Computed values

InGaAlAs3 (P3m1), +3.6% shear strain between [0001] and [11-20] by SevenNet-0 (machine-learned potential) => strain energy 1.933 meV per atom, shear stress τ 0.694 GPa